Calculated properties

compound	system	method	remark	result
a-Si3N4 with an areal density of 4.3 per nm² for NH2 and 4.3 per nm² for NH	reaction N-H* + MoCl5 → N-MoCl4* + HCl at a full inhibitor layer of octylphosphonic acid (bound by OctPO3H2 + NH2* → PC8H18O3* + NH3; 4.3 per nm²), less one molecule per cell,, 1.16 nm² supercell, gas pressure 10 Pa	transition-state theory on optB88-vdW//r2SCAN+rVV10	not checked against measurements; a higher saddle may lie on the way; from a constrained structure, not a true saddle; its edge-sharing tetrahedra may be unusually reactive; one patch of a glass that a learned potential made; the reference layer relaxed to a lower form; the slab has a lower form; with estimated vibrations	log10 of the net rate per site in s⁻¹, ignoring competing reactions (250 °C) -30.6; log10 of the net rate per site in s⁻¹, ignoring competing reactions (400 °C) -24.2; log10 of the net rate per site in s⁻¹, ignoring competing reactions (550 °C) -20.2
pristine TiN(100)	reaction MoOF4 → MoOF3* + F* at a full inhibitor layer of butanethiol (bound by BuSH → C4H9S* + ½ H2; 5.6 per nm²), 1.78 nm² supercell, gas pressure 10 Pa	transition-state theory on optB88-vdW//r2SCAN+rVV10	not checked against measurements; from a constrained structure, not a true saddle; its electronic state is in doubt; other bonds change too; the adsorbed precursor is ionized, so this holds only at about one per cell; the inhibitors move aside, over an unknown barrier; the reference layer relaxed to a lower form; the top may be a constrained point on the way into the layer; with estimated vibrations	log10 of the net rate per site in s⁻¹, ignoring competing reactions (250 °C) -7.1; log10 of the net rate per site in s⁻¹, ignoring competing reactions (400 °C) -5.6; log10 of the net rate per site in s⁻¹, ignoring competing reactions (550 °C) -6.4
amorphous Al2O3 film surface with an areal OH density of 7.2/nm²	reaction imidazole → N2C3H3* + H* (by N-H scission), 1.11 nm² supercell, gas pressure 10 Pa	transition-state theory on ωB97M-V//r2SCAN+rVV10	r2SCAN+rVV10 missed its lab check on sticking probabilities; one patch of a glass that a learned potential made; the product can fall back, so it assumes a further step that takes 1 s; the product is barely a minimum; the slab has a lower form; with estimated vibrations	log10 of the net rate per site in s⁻¹, ignoring competing reactions (150 °C) -21.1; log10 of the net rate per site in s⁻¹, ignoring competing reactions (250 °C) -17.4; log10 of the net rate per site in s⁻¹, ignoring competing reactions (350 °C) -15.9; log10 of the net rate per site in s⁻¹, ignoring competing reactions (450 °C) -15.6
amorphous HfO2 with 6.7 OH per nm²	reaction O-H* + HfCp(NMe2)3 → O-Hf(C5H5)(NMe2)2* + HNMe2 (HfCp(NMe2)3 = (cyclopentadienyl)tris(dimethylamido)hafnium) at a full inhibitor layer of pyrrole (bound by pyrrole + OH* → C4H4N* + H2O; 3.3 per nm²), 1.19 nm² cell, gas at 10 Pa	transition-state theory on rev-vdW-DF2//r2SCAN+rVV10	not checked against measurements; a surface atom is drawn up, over an unknown barrier; one patch of a glass that a learned potential made; other bonds change too; with estimated vibrations	log10 of the net rate per site in s⁻¹, ignoring competing reactions (150 °C) -15.4; log10 of the net rate per site in s⁻¹, ignoring competing reactions (250 °C) -13.8; log10 of the net rate per site in s⁻¹, ignoring competing reactions (350 °C) -12.8
bare Ru(0001)	reaction Ru(EtCp)(NC4H4) → C11H12NRu* + H* (by C-H scission; Ru(EtCp)(NC4H4) = (ethylcyclopentadienyl)(pyrrolyl)ruthenium) at a full inhibitor layer of butanethiol (bound by BuSH → C4H9S* + ½ H2; 5.7 per nm²), less one molecule per cell,, 1.57 nm² cell, gas at 10 Pa	transition-state theory on rev-vdW-DF2//r2SCAN+rVV10	not checked against measurements; an unconfirmed saddle; assumes that the H is carried off; with estimated vibrations	log10 of the net rate per site in s⁻¹, ignoring competing reactions (150 °C) -10.3; log10 of the net rate per site in s⁻¹, ignoring competing reactions (250 °C) -8.6; log10 of the net rate per site in s⁻¹, ignoring competing reactions (350 °C) -7.5
methylated amorphous SiO2 (a model of SiOCH), with 2.8 Si-CH3 and 1.4 OH per nm²	reaction O-H* + benzaldehyde → O-(benzaldehyde·H)*, 1.45 nm² cell, gas at 10 Pa	transition-state theory on r2SCAN+rVV10	this method missed its lab check on sticking probabilities; a lower, reacted state exists; one patch of a glass that a learned potential made; the product can fall back, so it assumes a further step that takes 1 s; the slab may have a lower form	log10 of the net rate per site in s⁻¹, ignoring competing reactions (150 °C) -11.0; log10 of the net rate per site in s⁻¹, ignoring competing reactions (250 °C) -10.0; log10 of the net rate per site in s⁻¹, ignoring competing reactions (350 °C) -10.6; log10 of the net rate per site in s⁻¹, ignoring competing reactions (450 °C) -11.1
clean Cu(111) surface	reaction Hf(MeCp)2Me(OMe) → Hf(MeCp)2(OMe)* + Me* (Hf(MeCp)2Me(OMe) = methoxo(methyl)bis(methylcyclopentadienyl)hafnium) at a full inhibitor layer of butanethiol (bound by BuSH → C4H9S* + ½ H2; 6.1 per nm²), 1.48 nm² supercell, gas pressure 10 Pa	transition-state theory on r2SCAN+rVV10	not checked against measurements; a product has no bond to the surface, and might desorb; a surface atom is drawn up, over an unknown barrier; from a constrained structure, not a true saddle; the product can fall back, so it assumes a further step that takes 1 s; with estimated vibrations	log10 of the net rate per site in s⁻¹, ignoring competing reactions (150 °C) -44.2; log10 of the net rate per site in s⁻¹, ignoring competing reactions (250 °C) -38.7; log10 of the net rate per site in s⁻¹, ignoring competing reactions (350 °C) -34.9
clean W(110) surface	reaction [C2H3O2]* + HfCp(NMe2)3 → NMe2* + [C2H3O2]Hf(C5H5)(NMe2)2* (HfCp(NMe2)3 = (cyclopentadienyl)tris(dimethylamido)hafnium) at a full inhibitor layer of acetic acid (bound by AcOH → C2H3O2* + ½ H2; 7.4 per nm²), less one molecule per cell,, 1.48 nm² supercell, gas pressure 10 Pa	transition-state theory on optB88-vdW//r2SCAN+rVV10	not checked against measurements; from a constrained structure, not a true saddle; the final products' energy is unknown; with estimated vibrations	log10 of the net rate per site in s⁻¹, ignoring competing reactions (150 °C) -77.8; log10 of the net rate per site in s⁻¹, ignoring competing reactions (250 °C) -64.3; log10 of the net rate per site in s⁻¹, ignoring competing reactions (350 °C) -55.1